Calculated properties

| formula | space group | case | functional | remark | result |
|---|---|---|---|---|---|
| hexagonal VSi$_{2}$ | P6$_{2}$22 | $\mathrm{C_{i}}$, energetically preferred site, C with 4 Si and 4 V neighbors | r2SCAN meta-GGA | rough, from a coarse k-mesh | relaxation volume ΔV$_{rel}$ 4.8 Å^3 |
| amorphous mixed oxide of indium, gallium and zinc in the atomic proportions 5:1:3 | - | O atom (bonded to 4 In and 1 Zn at 2.14 to 2.57 Å), defect-free, melt-quenched sample 6 | LAK on r2SCAN geometries | such values missed their lab check; a learned potential made the glass | C_Q (e²qQ/h) of ¹⁷O -2.12 MHz |
| β-Si$_{3}$N$_{4}$(0001) with a mixed termination of 6.0 OH nm⁻² and 6.0 NH nm⁻² | - | etch step (*N)2(*NH)Si(OH) + HF(g) + NH3(g) → (*N)2(*NH)SiF + H2O(g) + NH3(g) (HF replacing OH, with NH3 as the proton's relay), cell area 1.50 nm² | transition-state theory on r2SCAN+rVV10 | this method missed its lab check on barriers; a higher saddle may lie on the way; a lower path may exist; a proton is already shared or passed in the adsorbed state; the saddle covers only a later part of the step; the surface is metastable, as it has a lower form | log10 of the rate constant in s⁻¹ for passage from the adsorbed state through the TS at 25 °C -12.5; log10 of the rate constant in s⁻¹ for passage from the adsorbed state through the TS at 250 °C -1.7; log10 of the rate constant in s⁻¹ for passage from the adsorbed state through the TS at 600 °C 4.2 |
| hydroxylated (101) face of α-cristobalite SiO$_{2}$ with 4.9 OH nm⁻² present as single silanols | - | band of the O-H stretch of hydrogen-bonded OH bonded to Hf and Si (one mode per cell) at the reacting site before the step O-HfCl3* + H → O-HfCl2* + HCl (earlier: HfCl4 binds at O-H and loses Cl as HCl), 1.6 nm² surface cell | rev-vdW-DF2 | - | d$_{avg}$ of the bonds involved in the stretching mode 0.990 angstrom |
| amorphous InZnO_x (In/Zn = 1/1) | - | O atom (bonded to 3 In and 1 Zn; 3.32 Å from the defect) at interstitial H (charge +1; as a hydroxyl; nearest metals In at 2.6 Å, In at 2.7 Å, In at 2.7 Å, In at 2.8 Å and In at 2.9 Å) | HSE06 on r2SCAN geometries | such values missed their lab check; a learned potential made the glass | C_Q (e²qQ/h) of ¹⁷O -2.14 MHz |
| reaction Ir(MeCp)(chd)* → Ir(cyclo[C(CH2)CHCHCHCH])(chd)* + H* on Ir(100) | - | chd: 1,3-cyclohexadiene | harmonic transition-state theory on rev-vdW-DF2 | this method missed its lab check on barriers | log₁₀ of the surface reaction probability per collision from the gas phase at 300 °C 0.0 |
| unmodified niobium (110) | - | ordered monolayer of the carboxylic acid C5H10O2 (R-COOH → RCOO* + ½ H2, R = butyl), 4.34 molecules per square nanometre, with 1 in the computational cell | rev-vdW-DF2 | this kind of calculation missed its lab check; such tilts were far too large; a carboxylate has bent over, and binds through its carbon too | chain tilt angle from the surface normal 46 degrees |
| reaction Rh(EtCp)(cod)* → Rh(EtCp)* + cod* on Rh(211) precovered with 11.2 H per nm² | - | 1.78 nm² cell, cod: 1,5-cyclooctadiene | optB88-vdW//rev-vdW-DF2 | the same calculation in rev-vdW-DF2 missed its lab check on clean surfaces' barriers; an adsorbate's ring lies on the surface, and has nearly left its metal; the barrier may be too high, as the path starts above the reactants' lowest state; a lower path, on which other bonds change too, may exist; DFT didn't follow the whole path | transition-state energy relative to the adsorbed reactant 1.62 eV |
| polar orthorhombic (Pca21) Hf0.5Zr0.5O2 with Be on 3.12% of the cation sites and compensating vacancies on 1.56% of the O sites | - | (111) film at +2% biaxial strain, one quasi-random Zr16Hf15BeO63 cell, uniform polarization reversal with oxygen crossing the cation planes, through Pbcm | DFT-LDA | the same calculation in r2SCAN+rVV10 missed its lab check; real films switch at far lower fields | intrinsic coercive field from the maximum slope of the switching path, forward 16.0 MV/cm; intrinsic coercive field from the maximum slope of the switching path, backward 15.5 MV/cm |
| monoclinic HfO$_{2}$ | P2$_{1}$/c | $\mathrm{S_{O}}$-$\mathrm{Si_{Hf}}$ complex, charge -1, spin 1/2, on the O site with 4 Hf at a mean 2.20 Å, about C1 symmetry, nucleus: O with 3 Hf at 2.08 to 2.15 Å, 2.72 Å from the atom with the most spin | r2SCAN on HSE06 geometries | this charge is never the stable one; in a test radical the isotropic part was over 25% off the all-electron value | isotropic part of the ¹⁷O hyperfine tensor -37.2 MHz; anisotropic ¹⁷O hyperfine coupling constant b (A∥ = a + 2b) -2.97 MHz |
| orthorhombic IrSi | Pnma | $\mathrm{W_{Ir}}$ | r2SCAN meta-GGA | - | W Bader charge 0.71 e; W magnetic moment 0.29 Bohr magnetons; relaxation volume ΔV$_{rel}$ 2.6 Å^3; minimum W-Si distance 2.52 angstrom; minimum W-Ir distance 2.71 angstrom |
| gaseous AlMe2(GeH3) | - | name: (germyl)dimethylaluminium | binary-encounter-Bethe (BEB) theory on G0W0 levels//ωB97X-D3(BJ) | not checked against measurements | ⟨σ$_{ion}$ v⟩ for Maxwellian electrons at kT_e = 2 eV 5e-16 m³/s; ⟨σ$_{ion}$ v⟩ for Maxwellian electrons at kT_e = 3 eV 4e-15 m³/s; ⟨σ$_{ion}$ v⟩ for Maxwellian electrons at kT_e = 5 eV 2.5e-14 m³/s; ⟨σ$_{ion}$ v⟩ for Maxwellian electrons at kT_e = 10 eV 1.2e-13 m³/s |